r2SCAN+rVV10 gives double perovskite Rb₂LiYBr₆ a cell volume per atom of 32.0 Å³/atom.